Calculated properties

With r²SCAN+rVV10, we obtain for the removal of one surface atom as LaBr3(g) on Br-substituted hexagonal La2O3(0001), initially bare, with 5.8 O per nm² each swapped for 2 Br (lateral cell area of 1.20 nm²) (remark: not checked against measurements; a rebuilt layer, which a real surface needn't reach; an upper bound) a removal energy (at the easiest site found, with any ligands taken from the surface) of 5.91 eV.
With RPBE//r²SCAN+rVV10, we obtain for the removal of one surface atom as TaCl5(g) on initially bare cubic TaN(100) after substitution of 5.2 N per nm², each by 3 Cl (lateral cell area of 0.77 nm²) (remark: not checked against measurements; a rebuilt layer, which a real surface needn't reach; an upper bound; r2SCAN+rVV10's magnetism here may be an artefact; the slab may be too thin; the starting surface has a lower form) a removal energy (at the easiest site found, with any ligands taken from the surface) of 3.01 eV.
Calculations on the removal of one surface atom as H2O(g) on HF-exposed fluorinated α-Al2O3(0001) (starting surface 15.3 bridging F/nm², HF uptake 4.4 per nm²) (lateral cell area of 1.37 nm²) with RPBE//r²SCAN+rVV10 (remark: not checked against measurements; a rebuilt layer, which a real surface needn't reach; an upper bound) yield a removal energy (at the easiest site found, with any ligands taken from the surface) of 1.00 eV.
Calculations on the removal of one surface atom as GeCl4(g) on Ge(111), with one H on each top Ge atom, after adsorbing 3.2 HCl per nm² (1.25 nm² cell) with RPBE//r²SCAN+rVV10 (remark: not checked against measurements; a rebuilt layer, which a real surface needn't reach; an upper bound) yield a removal energy (at the easiest site found, with any ligands taken from the surface) of 1.85 eV.
With rev-vdW-DF2//r²SCAN+rVV10, we obtain for the removal of one surface atom as H2O(g) on fluorinated anatase TiO2(101), with 5.2 terminal F and 5.2 bridging F per nm², after adsorbing 1.7 HF per nm² (1.16 nm² cell) (remark: not checked against measurements; a rebuilt layer, which a real surface needn't reach; an upper bound) a removal energy (at the easiest site found, with any ligands taken from the surface) of 0.80 eV.
Calculations on the removal of one surface atom as TiF4(g) on initially clean SrO-ended tetragonal SrTiO3(001) slab in which 5.0 O nm⁻² have each been replaced by 2 F (lateral cell area of 1.21 nm²) with HSE06//r²SCAN+rVV10 (remark: not checked against measurements; a rebuilt layer, which a real surface needn't reach; an upper bound) yield a removal energy (at the easiest site found, with any ligands taken from the surface) of 6.50 eV.
With rev-vdW-DF2//r²SCAN+rVV10, we obtain for the removal of one surface atom as NbO2(g) on initially bare NbN(100), after replacing 10.3 N per nm² by O (0.78 nm² cell) (remark: not checked against measurements; a rebuilt layer, which a real surface needn't reach; an upper bound) a removal energy (at the easiest site found, with any ligands taken from the surface) of 6.02 eV.
Calculations on the removal of one surface atom as SiF4(g) on Si(111)-(2×2) with adatoms and rest atoms, originally bare, with an adsorbed HF density of 5.9 nm⁻² (lateral cell area of 1.53 nm²) with HSE06//r²SCAN+rVV10 (remark: not checked against measurements; a rebuilt layer, which a real surface needn't reach; an upper bound) yield a removal energy (at the easiest site found, with any ligands taken from the surface) of 6.80 eV.
With HSE06//r²SCAN+rVV10, we obtain for the removal of one surface atom as InO(g) on bare InP(110) following oxygen adsorption, 16.3 × 10¹⁴ cm⁻² O added (lateral cell area of 1.47 nm²) (remark: not checked against measurements; a rebuilt layer, which a real surface needn't reach; an upper bound) a removal energy (at the easiest site found, with any ligands taken from the surface) of 7.69 eV.
With RPBE//r²SCAN+rVV10, we obtain for the removal of one surface atom as CBr4(g) on Br-substituted H/4H-SiC(0001) (one H atop each outermost Si, 6.1 H per nm² replaced) (lateral cell area of 0.98 nm²) (remark: not checked against measurements; an upper bound; on the hexagonally stacked one of this polytype's two terraces) a removal energy (at the easiest site found, with any ligands taken from the surface) of 11.35 eV.
Calculations on the removal of one surface atom as H2O(g) on HBr/SnO2(110) (rutile, 4.7 molecules nm⁻² adsorbed on the clean surface) (lateral cell area of 1.29 nm²) with RPBE//r²SCAN+rVV10 (remark: not checked against measurements; an upper bound; sensitive to the slab's thickness) yield a removal energy (at the easiest site found, with any ligands taken from the surface) of 0.73 eV.
With HSE06//r²SCAN+rVV10, we obtain for the removal of one surface atom as NH3(g) on (0001) surface of β-Si3N4 carrying 6.0 fluorine atoms and 6.0 NH groups per nm², following HF adsorption to a coverage of 4.0 nm⁻² (lateral cell area of 1.50 nm²) (remark: not checked against measurements; a rebuilt layer, which a real surface needn't reach; an upper bound) a removal energy (at the easiest site found, with any ligands taken from the surface) of 0.77 eV.
Calculations on the removal of one surface atom as WBr3(g) on W(110) slab, initially bare, with Br surface coverage of 14.2 atoms per square nanometre (lateral cell area of 0.85 nm²) with r²SCAN+rVV10 (remark: not checked against measurements; a rebuilt layer, which a real surface needn't reach; an upper bound) yield a removal energy (at the easiest site found, with any ligands taken from the surface) of 1.14 eV.
With r²SCAN+rVV10, we obtain for the removal of one surface atom as Ir(g) on Ir(100) slab, initially bare, with S surface coverage of 6.8 atoms per square nanometre (lateral cell area of 1.18 nm²) (remark: not checked against measurements; an upper bound) a removal energy (at the easiest site found, with any ligands taken from the surface) of 8.36 eV.
Calculations on the removal of one surface atom as Rh(g) on initially bare Rh(100), after adsorbing 3.5 N per nm² (1.15 nm² cell) with rev-vdW-DF2//r²SCAN+rVV10 (remark: not checked against measurements; an upper bound) yield a removal energy (at the easiest site found, with any ligands taken from the surface) of 6.64 eV.
Calculations on the removal of one surface atom as Ag(g) on Ag(111) slab, initially bare, with H surface coverage of 1.2 atoms per square nanometre (lateral cell area of 0.86 nm²) with rev-vdW-DF2//r²SCAN+rVV10 (remark: not checked against measurements; an upper bound) yield a removal energy (at the easiest site found, with any ligands taken from the surface) of 3.30 eV.
With rev-vdW-DF2//r²SCAN+rVV10, we obtain for the removal of one surface atom as ZrBr4(g) on rearranged form of bare monoclinic ZrO2(001), after adsorbing 11.2 HBr per nm² (1.07 nm² cell) (remark: not checked against measurements; a rebuilt layer, which a real surface needn't reach; an upper bound) a removal energy (at the easiest site found, with any ligands taken from the surface) of 1.37 eV.
With rev-vdW-DF2//r²SCAN+rVV10, we obtain for the removal of one surface atom as Nb(g) on Nb(110) slab, initially bare, with O surface coverage of 3.3 atoms per square nanometre (lateral cell area of 0.92 nm²) (remark: not checked against measurements; an upper bound) a removal energy (at the easiest site found, with any ligands taken from the surface) of 8.64 eV.
Calculations on the removal of one surface atom as Ru(g) on initially bare Ru(10-10), after adsorbing 2.2 I per nm² (0.92 nm² cell) with rev-vdW-DF2//r²SCAN+rVV10 (remark: not checked against measurements; an upper bound; its electronic state is in doubt; r2SCAN+rVV10's magnetism here may be an artefact) yield a removal energy (at the easiest site found, with any ligands taken from the surface) of 8.25 eV.
Calculations on the removal of one surface atom as SiCl4(g) on siloxane-bridged (0001) surface of α-quartz SiO2, initially bare, after substitution of 2 Cl for each of 3.5 O atoms per nm² (lateral cell area of 1.44 nm²) with rev-vdW-DF2//r²SCAN+rVV10 (remark: not checked against measurements; a rebuilt layer, which a real surface needn't reach; an upper bound) yield a removal energy (at the easiest site found, with any ligands taken from the surface) of 5.98 eV.
With HSE06//r²SCAN+rVV10, we obtain for the removal of one surface atom as AlF3(g) on AlN(10-10) with Al–F and N–H capping, one per top atom, after 2.2 N per nm² have each given way to 3 F (lateral cell area of 0.93 nm²) (remark: not checked against measurements; a rebuilt layer, which a real surface needn't reach; an upper bound) a removal energy (at the easiest site found, with any ligands taken from the surface) of 2.16 eV.
Calculations on the removal of one surface atom as GaF3(g) on 3/4-ML F-covered GaN(0001) (ML = one F per top Ga) after uptake of 1.0 HF per nm² (lateral cell area of 1.05 nm²) with rev-vdW-DF2//r²SCAN+rVV10 (remark: not checked against measurements; an upper bound; the polar slab has an unscreened field) yield a removal energy (at the easiest site found, with any ligands taken from the surface) of 5.41 eV.